Computed values

Q: What does r2SCAN+rVV10 with independent particles and HSE06's gap, where absorption reaches 1 per μm give for O8SiSn6 in F-43m, no. 216 (remark: by direct transitions alone, 0.57 eV above the indirect gap)?
A: The photon energy at which absorption reaches 1 per μm is 2.65 eV.

Q: What does PBE with independent particles and HSE06's gap, where absorption reaches 1 per μm give for BaISbSe2 in Cmcm, no. 63 (gap: HSE06, wavelength: 589, thickness: 500)?
A: The photon energy at which absorption reaches 1 per μm is 1.55 eV.

Q: What does PBE with independent particles and HSE06's gap, where absorption reaches 1 per μm give for potassium iododichloride in P63/mmc, no. 194 (gap: HSE06, wavelength: 589, thickness: 500)?
A: The photon energy at which absorption reaches 1 per μm is 4.15 eV.

Q: What does r2SCAN with independent particles and HSE06's gap, where absorption reaches 1 per μm give for tin(II) oxide in Fm-3, no. 202 (remark: by direct transitions alone, 0.11 eV above the indirect gap)?
A: The photon energy at which absorption reaches 1 per μm is 3.44 eV.